compound; symmetry; theory; formation energy [eV/atom]
orthorhombic CdMg₃Se₂Te₂; #35; PBE; -0.9